First-principles data

atomic B adsorbed on Mo(110) precovered with 8.0 O per nm² (1.12 nm² cell) was studied in rev-vdW-DF2 (remark: this method missed its lab check on clean surfaces), where its energy of formation from BH$_3$(g) and H$_2$(g) equals -0.71 eV and its adsorption energy difference from the bare surface (positive if weaker) equals 0.26 eV.